At the r²SCAN level, the K_Si defect in ordered Ge0.25Si0.75 (space group P-4m2, no. 115) (an ordered alloy, on the 2g site with 2 Si + 2 Ge neighbours at a mean 2.38 Å) (remark: may be far off, from a poor partition) shows a Bader charge on K for defect charge state q = +1 of 0.73 e and a Bader charge on K for defect charge state q = 0 of 0.72 e.
At the r²SCAN level, the K_i defect in zircon-type hafnium silicate shows a Bader charge on K for defect charge state q = +1 of 0.70 e.
According to r²SCAN, the K_i defect in zinc-blende Ge0.5Si0.5 has a Bader charge on K for defect charge state q = +1 of 0.53 e.
According to r²SCAN, the K_i defect in zircon (ZrSiO4) (remark: this charge state isn't settled) has a Bader charge on K for defect charge state q = -1 of 0.74 e.